crystal & symmetry & system & theory & remark & result & measured \\
\hline
gallium nitride (GaN) & - & (10-10) surface plane, 11.0 Å slab & DFT (PBEsol) & - & ionization potential 5.74 eV & GaN (P63mc): ionisation energy = 7.5 eV (p-type; sum of electron affinity and band gap) \\
Zn3Be2S2Te3 & Cm & - & DFT (PBE) & - & volume 23.2 Å³/atom & - \\
antimony trisulfide (Sb2S3) & Pnma & two-dimensional crystal, 2 layers thick & r2SCAN+D3(BJ) & doubtful: it includes the strain energy of another functional's geometry & cleaving energy 0.47 J/m^2 & - \\
BiAl2Ni12Sb & Fmm2 & zinc atom occupying an aluminum lattice site, sublattice concentration 1/4 & rev-vdW-DF2 & - & mean density of states in a window of roughly ±0.4 eV centred on E_F 0.833 states/eV per atom & - \\
In & Im-3m & (111) surface, 8.8 Å film & DFT-LDA & - & E_vac − E_F 4.07 eV & In (tetragonal, In type, I4/mmm): work function = 4.08 eV \\
Ni2FeBe & P4/mmm & (110) surface plane, 7.2 Å slab & SevenNet-0 (machine-learned potential) & - & specific surface energy 1.91 J/m^2 & - \\
ZnCdBeSe3 & P3m1 & (11-20) surface plane, 4.0 Å slab & PBEsol+D3(BJ) & doubtful: it includes the strain energy of another functional's geometry & specific surface energy 0.49 J/m^2 & - \\
Al2TeSe & - & sulfur atom occupying a selenium lattice site in a sheet, sublattice concentration 1/12 & DFT (PBE) & doubtful & ionization potential 5.28 eV & - \\
α-PbO2-type SnO2 & Pbcn & - & r2SCAN meta-GGA & doubtful: it includes the strain energy of another functional's geometry & ΔH_f -1.85 eV per atom & SnO2 (tetragonal, P42/mnm): formation enthalpy = -580.7 kJ/mol (298 K) \\
BiSb3Se3Te3 & Pm & - & PET-OMat-S+D3(BJ) (machine-learned potential) & without LO-TO splitting & highest-frequency Γ mode without LO–TO splitting 179 cm⁻¹ & - \\
NiCo2Si6 & P-3m1 & aluminum atom occupying a cobalt lattice site, 25% Al doping & DFT (PBEsol) & - & unit cell dimension a 3.753 Å; lattice parameter c 9.890 Å; average distance from the dopant site to its 8 nearest neighbors 2.643 Å; change in cell volume per atom 6.440 % & - \\
SnSTe & P3m1 & two-dimensional crystal, 1L & r2SCAN+rVV10 & doubtful: it includes the strain energy of another functional's geometry & ΔH_f -0.18 eV per atom & - \\